Computed values

| Crystal | Space group | System | Theory | Result |
|---|---|---|---|---|
| ZrPd6Ga | Cmmm | Cmmm order | PET-OMat-S (machine-learned potential) | transverse speed of sound in a polycrystal 2.293 km/s; elastic Debye temperature 305.6 K |
| Ti₅Al₃C | P6₃/mcm | - | DFT (PBEsol) | formation energy -0.46 eV per atom |